DFT results

r2SCAN+rVV10 gives TaWTeSe3 (space group Pm) a shear elastic modulus of 31.7 GPa, a Young's modulus (Y) of 77.3 GPa, a negative ratio of transverse to axial strain of 0.22, a density of 8.87 g/cm³, a hydrostatic bulk modulus of 35.5 GPa and an A^U of 4.4.